Simulation summary

Within GGA-PBEsol, Hf–Al vacancy pair in AlHf [Cmcm, orthorhombic] (remark: not checked against measurements) is found to have a binding energy (positive if they attract) (Al vacancy and Hf vacancy) of 0.58 eV.
substitutional Mo on the W site with an adjacent H adatom in freestanding single-layer 2H-WS2 was studied in r2SCAN+rVV10 (remark: not checked against measurements), where its binding energy (positive if they attract) (between neutral defects) equals 0.21 eV.
substitutional F at one S site next to a vacant S site in the same S plane of freestanding single-layer 2H-MoS2 was studied in rev-vdW-DF2 (remark: not checked against measurements), where its binding energy (positive if they attract) (between neutral defects) equals 0.29 eV.
Within GGA-PBEsol, Ni–Al vacancy pair in AlNi [Pm-3m, cubic] (remark: not checked against measurements; its lowest form is 2 × Ni vacancy plus Ni on Al's site) is found to have a binding energy (positive if they attract) (2 × Ni vacancy and Ni on Al's site) of 0.19 eV.
Within r2SCAN+rVV10, a neighbouring pair of Se vacancies in one Se sublayer of free-standing monolayer 1T-PtSe2 (remark: depends on the cell's size; not checked against measurements) is found to have a binding energy (positive if they attract) (between neutral defects) of -0.08 eV.
Within RPBE, Ta_Si–V_Si defect complex in TaSi2 [P6_222, hexagonal] (remark: not checked against measurements) is found to have a binding energy (positive if they attract) (Si vacancy and Ta on Si's site) of 1.29 eV.
Au_Al–V_Al defect complex in Al2Au [Fm-3m, cubic] was studied in RPBE (remark: not checked against measurements), where its binding energy (positive if they attract) (Al vacancy and Au on Al's site) equals 0.04 eV.
Within GGA-PBEsol, Si_Hf–V_Hf defect complex in HfSi2 [Cmcm, orthorhombic] (remark: not checked against measurements) is found to have a binding energy (positive if they attract) (Hf vacancy and Si on Hf's site) of 0.01 eV.
Al_Ti–V_Ti defect complex in TiAl2 [Cmmm, orthorhombic] (cell chosen so that a < b) was studied in GGA-PBEsol (remark: not checked against measurements), where its binding energy (positive if they attract) (Ti vacancy and Al on Ti's site) equals 0.15 eV.
Ru-Al divacancy in RuAl [Pm-3m] was studied in RPBE (remark: not checked against measurements; its lowest form is 2 × Ru vacancy plus Ru on Al's site; uses lower magnetic states in which it wasn't relaxed), where its binding energy (positive if they attract) (2 × Ru vacancy and Ru on Al's site) equals 0.39 eV.
the in-plane V_O–V_O complex in freestanding single-layer SnO was studied in rev-vdW-DF2 (remark: not checked against measurements), where its binding energy (positive if they attract) (between neutral defects) equals 0.44 eV.
Al on Hf's site paired with one Hf vacancy in Al3Hf [I4/mmm] (D022 structure) was studied in RPBE (remark: not checked against measurements; its lowest form is 2 × Hf vacancy plus Al interstitial), where its binding energy (positive if they attract) (2 × Hf vacancy and Al interstitial) equals 1.16 eV.
Ir–Al vacancy pair in AlIr [Pm-3m, cubic] was studied in r²SCAN (remark: not checked against measurements; pairs of vacancies form at almost no cost in this crystal), where its binding energy (positive if they attract) (Al vacancy and Ir vacancy) equals -0.47 eV.
Within RPBE, Ni on Al's site paired with one Al vacancy in Ni2Al3 [P-3m1] (remark: not checked against measurements; its lowest form is Ni vacancy plus 2 × Ni on Al's site) is found to have a binding energy (positive if they attract) (Ni vacancy and 2 × Ni on Al's site) of 0.65 eV.
Within GGA-PBEsol, Si_Zr–V_Zr defect complex in ZrSi2 [Cmcm, orthorhombic] (remark: not checked against measurements) is found to have a binding energy (positive if they attract) (Zr vacancy and Si on Zr's site) of -0.04 eV.
a vacancy of B beside an adatom of H in free-standing monolayer h-BN was studied in rev-vdW-DF2 (remark: not checked against measurements), where its binding energy (positive if they attract) (between neutral defects) equals 5.06 eV.